Computed values

a parallel bilayer of GaSe sliding from AbbA BccB to AbbA CaaC stacking, at -2% biaxial strain, sites lettered from the bottom, anions in capitals
functional: LDA
remark: not checked against measurements
lattice parameter fixed to that of the isolated monolayer at the same strain: 3.632 Å
shift in the vacuum electrostatic potential step, Δ(V_above − V_below): 58.0 mV
switchable P_2D (half the absolute change in vertical dipole per area): 0.257 pC/m
sliding energy barrier: 12.55 meV per unit cell
barrier height per unit area along the sliding path: 1.099 meV/Å²
ideal interlayer shear strength: 268 MPa

a parallel bilayer of MoSi2N4 sliding from AbBcBbA BcCaCcB to AbBcBbA CaAbAaC stacking, under a vertical pressure of 2 GPa, sites lettered from the bottom, anions in capitals
functional: r2SCAN+rVV10
remark: not checked against measurements
lattice parameter fixed to that of the isolated monolayer: 2.891 Å
shift in the vacuum electrostatic potential step, Δ(V_above − V_below): -373.3 mV
switchable P_2D (half the absolute change in vertical dipole per area): 1.653 pC/m
sliding energy barrier: 19.39 meV per unit cell
barrier height per unit area along the sliding path: 2.680 meV/Å²
ideal interlayer shear strength: 805 MPa

antiparallel bilayer of H-WTe2 sliding from AbA BaB to AbA CbC stacking, sites lettered from the bottom, anions in capitals
functional: rev-vdW-DF2
remark: not checked against measurements
lattice parameter fixed to that of the isolated monolayer: 3.531 Å

SnS2-supported ZrSSe layer (S-Zr-Se bottom to top) under the AbC AbC → AbC BcA sliding transition, sites lettered from the bottom, anions in capitals, strained to a common lattice
functional: rev-vdW-DF2
remark: not checked against measurements
lattice parameter a: 3.694 Å
shift in the vacuum electrostatic potential step, Δ(V_above − V_below): 14.9 mV
switchable P_2D (half the absolute change in vertical dipole per area): 0.066 pC/m

bilayer of GaSe-type Ga2SeTe (Se-Ga-Ga-Te from the bottom) on GaSe-type Ga2SeTe (Te-Ga-Ga-Se from the bottom) sliding from AbbA BaaB to AbbA CbbC stacking, sites lettered from the bottom, anions in capitals
functional: optB86b-vdW
remark: not checked against measurements
lattice parameter fixed to that of the isolated monolayer: 3.935 Å

bilayer of GaSe-type Ga2SeTe (Se-Ga-Ga-Te from the bottom) on SnSe2 sliding from AbC AccA to AbC BaaB stacking, sites lettered from the bottom, anions in capitals, strained to a common lattice
functional: rev-vdW-DF2
remark: not checked against measurements
lattice parameter a: 3.892 Å

bilayer of GaSe-type Ga2SSe (S-Ga-Ga-Se from the bottom) on ZrS2 sliding from AbC AccA to AbC BaaB stacking, sites lettered from the bottom, anions in capitals, strained to a common lattice
functional: rev-vdW-DF2
remark: not checked against measurements
lattice parameter a: 3.676 Å
shift in the vacuum electrostatic potential step, Δ(V_above − V_below): -57.6 mV
switchable P_2D (half the absolute change in vertical dipole per area): 0.255 pC/m

bilayer of PtSSe (S-Pt-Se from the bottom) on GaS sliding from AbbA BcA to AbbA CaB stacking, sites lettered from the bottom, anions in capitals, strained to a common lattice
functional: rev-vdW-DF2
remark: not checked against measurements
lattice parameter a: 3.614 Å
shift in the vacuum electrostatic potential step, Δ(V_above − V_below): 128.3 mV
switchable P_2D (half the absolute change in vertical dipole per area): 0.568 pC/m

bilayer of MoSiGeN4 (N-Ge-N-Mo-N-Si-N from the bottom) on MoSiGeN4 (N-Si-N-Mo-N-Ge-N from the bottom) sliding from AbBcBbA BcCaCcB to AbBcBbA CaAbAaC stacking, sites lettered from the bottom, anions in capitals
functional: r2SCAN+rVV10
remark: not checked against measurements
lattice parameter fixed to that of the isolated monolayer: 2.942 Å
lone-MoSiGeN4-layer potential step magnitude on this lattice: 0.527 V
shift in the vacuum electrostatic potential step, Δ(V_above − V_below): -179.4 mV
switchable P_2D (half the absolute change in vertical dipole per area): 0.794 pC/m
interlayer adhesion energy: 27.01 meV/Å²
sliding energy barrier: 15.27 meV per unit cell

a bilayer of GaSe-type GaInS2 (S-In-Ga-S from the bottom) on GaSe-type GaInS2 (S-Ga-In-S from the bottom) sliding from AbbA BccB to AbbA CaaC stacking, sites lettered from the bottom, anions in capitals
functional: r2SCAN+rVV10
remark: not checked against measurements
lattice parameter fixed to that of the isolated monolayer: 3.709 Å
magnitude of the electrostatic potential step across a lone GaSe-type GaInS2 layer on this lattice: 0.405 V
shift in the vacuum electrostatic potential step, Δ(V_above − V_below): -4.9 mV
switchable P_2D (half the absolute change in vertical dipole per area): 0.022 pC/m
interlayer adhesion energy: 15.19 meV/Å²
sliding energy barrier: 14.37 meV per unit cell

parallel bilayer of GaSe-type AlSe on ZrS2 sliding from AbC AbbA to AbC BccB stacking, sites lettered from the bottom, anions in capitals, strained to a common lattice
functional: r2SCAN+rVV10
remark: not checked against measurements
lattice parameter a: 3.710 Å
biaxial strain in the ZrS2 layer: 0.90 %
biaxial strain of the GaSe-type AlSe layer: -0.84 %
shift in the vacuum electrostatic potential step, Δ(V_above − V_below): -25.8 mV
switchable P_2D (half the absolute change in vertical dipole per area): 0.114 pC/m
interlayer binding energy (in AbC AbbA stacking): 15.79 meV/Å²

α-In2Se3-type monolayer In2Se2Te (Se-In-Se-In-Te, bottom to top), relaxed from a polar start, fourfold metal below and sixfold above
functional: GGA-PBEsol
remark: not checked against measurements
lattice parameter a: 4.131 Å

bilayer α-In2Se3-type In2S3 with both fourfold sides at the interface, sliding from AcBbA BcCaB to AcBbA CaAbC stacking, under a vertical pressure of 4 GPa, sites lettered from the bottom, anions in capitals
functional: LDA
remark: not checked against measurements; a layer's own planes slip at some shifts, so it may keep its form only by symmetry
lattice parameter fixed to that of the isolated monolayer: 3.824 Å
shift in the vacuum electrostatic potential step, Δ(V_above − V_below): -34.5 mV
switchable P_2D (half the absolute change in vertical dipole per area): 0.153 pC/m

bilayer of WSiGeN4 (N-Ge-N-W-N-Si-N from the bottom) on WSiGeN4 (N-Si-N-W-N-Ge-N from the bottom) sliding from AbBcBbA BaAcAaB to AbBcBbA CbBaBbC stacking, sites lettered from the bottom, anions in capitals
functional: rev-vdW-DF2
remark: not checked against measurements
lattice parameter fixed to that of the isolated monolayer: 2.959 Å
peak interlayer shear stress (out of AbBcBbA BaAcAaB stacking): 923 MPa

ZrSe2-supported ZrSSe layer (Se-Zr-S bottom to top) under the AbC AbC → AbC BcA sliding transition, sites lettered from the bottom, anions in capitals, strained to a common lattice
functional: LDA
remark: not checked against measurements
lattice parameter a: 3.682 Å

4-layer GaS with AbbA CaaC BccB CbbC stacking, sites lettered from the bottom, anions in capitals
functional: LDA
remark: not checked against measurements
lattice parameter fixed to that of the isolated monolayer: 3.532 Å
electrostatic potential jump from the vacuum below to the vacuum above: 46.2 mV
out-of-plane 2D polarisation (positive upwards): 0.409 pC/m